According to r2SCAN meta-GGA, Co2Ge7La3 (space group Cmmm) has a V/N of 20 A^3/atom.